Simulation summary

Crystal	Symmetry	Case	Theory	Remark	Result
Al1 O8 V1 W2	#13	absolute temperature 300 K	r2SCAN+U	-	median free path ℓ of the phonons that carry heat 77 nm; thermal-conductivity-weighted median phonon group velocity 3.3 km s⁻¹; median heat-carrier lifetime 19 ps
lithium zinc germanate	#7	-	r2SCAN meta-GGA	-	maximum e33 over all directions 0.92 C m⁻²; largest longitudinal piezoelectric modulus d 8.6 pC/N; maximum shear piezoelectric charge constant 11.9 pC/N; unsigned hydrostatic piezo coefficient dh 0.5 pC/N; maximum longitudinal piezoelectric voltage coefficient 117 mV m/N; highest electromechanical coupling constant K² (thickness mode) 7.9 %
Bi4Ta2O11	P-1	electrons	HSE06 + spin-orbit coupling	-	thermopower at 900 K for a doping level of 1e+18 cm⁻³ -751 μV/K; thermopower at 900 K for a doping level of 1e+19 cm⁻³ -552 μV/K; thermopower at 900 K for a doping level of 1e+20 cm⁻³ -354 μV/K; thermopower at 900 K for a doping level of 1e+21 cm⁻³ -161 μV/K
Ag1 Nd3 S7 Si1	#173	-	r2SCAN meta-GGA	-	constant-volume specific heat capacity at 298 K 0.340 J g⁻¹ K⁻¹
Li2 O6 Sn1 Te1	#34	n-type carriers	r2SCAN + spin-orbit coupling	-	thermopower at 900 K for a doping level of 1e+18 cm⁻³ -538 μV/K; thermopower at 900 K for a doping level of 1e+19 cm⁻³ -341 μV/K; thermopower at 900 K for a doping level of 1e+20 cm⁻³ -159 μV/K
zinc molybdate	#13	absolute temperature 300 K	r2SCAN meta-GGA	-	median speed of the phonons responsible for heat conduction along the easiest heat-flow direction 2.4 km s⁻¹; median relaxation time τ of the heat carriers in the direction of maximum thermal conductivity 2.3 ps
Cu1 La4 Pd12	#229	-	r2SCAN meta-GGA	-	electrical resistivity at 300 K 10.0 uOhm cm
B19 TiAu martensite	-	-	r2SCAN meta-GGA	-	per-axis rms displacement of Ti atoms from equilibrium at 298 K 0.080 angstrom; per-axis rms displacement of Au atoms from equilibrium at 298 K 0.077 angstrom
gamma-lithium thiophosphate	-	hole transport	HSE06 + spin-orbit coupling	-	largest ratio of power factor to scattering time at 300 K 8.9 ×10¹⁰ W/(m K² s); largest ratio of power factor to scattering time at 600 K 18 ×10¹⁰ W/(m K² s); largest ratio of power factor to scattering time at 900 K 22 ×10¹⁰ W/(m K² s)
O12 Sc6 Se1	#148	absolute temperature 300 K	r2SCAN meta-GGA	-	lattice thermal conductivity κL in the a direction 5.9 W/m·K; LTC along the b-axis 5.9 W/m·K; lattice thermal conductivity along the c axis 7.7 W/m·K
strontium hydrogen selenite	#2	-	HSE06 hybrid DFT	-	ε_inf 2.86; refractive index n 1.69; optical birefringence 0.123; below-gap reflectance 0.066; electronic polarisability 13.5 Å³ per formula unit
Al2 Ge1 S1	#122	-	r2SCAN meta-GGA	-	highest phonon frequency ω_max 428 cm⁻¹; highest Γ-point LO phonon wavenumber 428 cm⁻¹; average phonon wavenumber 246 cm⁻¹; Debye temperature ΘD based on the mean phonon frequency ⟨ω⟩ 471 K; largest phonon band gap 28 cm⁻¹; vibrational energy at 0 K 45.7 meV/atom
Ag1 Ga1 O1 S1	#14	-	r2SCAN + spin-orbit coupling	The undoped crystal's own electrons and holes change the coefficient by 10 μV/K or more up to 10¹⁸ per cm³ at 900 K, and the second set's often at heavier doping and lower temperature too. Those values hang on the gap, and on giving electrons and holes the same relaxation time. r2SCAN usually makes a gap too narrow. HSE06 gives these bands a gap of 1.91 eV	thermopower S (undoped, T = 900 K) -475 μV/K
NbVO5	P4/nmm	electrons	HSE06 + spin-orbit coupling	-	largest ratio of power factor to scattering time at 300 K 12 ×10¹⁰ W/(m K² s); largest ratio of power factor to scattering time at 600 K 27 ×10¹⁰ W/(m K² s); largest ratio of power factor to scattering time at 900 K 40 ×10¹⁰ W/(m K² s)
face-centered cubic palladium	-	absolute temperature 600 K	r2SCAN meta-GGA	-	frequency below which phonons contribute 50% of κL 113 cm⁻¹; frequency below which phonons contribute 90% of κL 163 cm⁻¹
barium thiocyanate	#15	hole transport	r2SCAN + spin-orbit coupling	The holes are so heavy that they may hop rather than move in bands, which the calculation assumes	thermopower at 900 K for a doping level of 1e+18 cm⁻³ 862 μV/K; thermopower at 900 K for a doping level of 1e+19 cm⁻³ 664 μV/K; thermopower at 900 K for a doping level of 1e+20 cm⁻³ 465 μV/K; thermopower at 900 K for a doping level of 1e+21 cm⁻³ 269 μV/K